Simulation summary

Formula, Symmetry, Case, Theory, Result
triclinic AuRuF7, "P-1, No. 2", -, r2SCAN+rVV10, volume 13.1 Å³ per atom
triclinic La2BiNiO6, "P-1, No. 2", -, r2SCAN+U+rVV10, density 7.67 g/cm³
monoclinic TiWO4, "P21, No. 4", -, r²SCAN, density 7.55 g/cm³; energy above competing phases 98 meV/atom; cohesive energy 6.62 eV/atom; states at Fermi level 0.06 per eV per atom
triclinic Pd2O(SO4), "P-1, No. 2", -, r2SCAN+rVV10, energy of formation -0.91 eV per atom
orthorhombic Li2NiO2, "Cmc21, No. 36", (1 3 0) facet, r2SCAN+U, surface energy 0.94 J/m²
InAl3O6, Pbcn, -, r²SCAN, net moment 0.00 μB per atom
tetragonal Mo2O(PO4), "I41/amd, No. 141", -, r2SCAN+U, net moment 0.00 μB per atom
monoclinic Sr2CoO3Br, "P21/m, No. 11", -, r2SCAN+U+rVV10, density 5.19 g/cm³; energy above competing phases -3 meV/atom
monoclinic Al4O5, "C2/c, No. 15", -, r²SCAN, net moment 0.00 μB per atom
ZnPdScF7, P1, -, r²SCAN, volume 13.1 Å³ per atom
Sr3Fe3N5, P-1, -, r²SCAN, bulk modulus 101 GPa
cubic ordered Zr0.5Ti0.5Mn2, "F-43m, No. 216", -, GGA-PBEsol, largest atomic moment 0.68 μB; magnetisation 0.36 T; size of the spin polarisation at Fermi level 27 %; lead of parallel spins over the best other order 15 meV per magnetic atom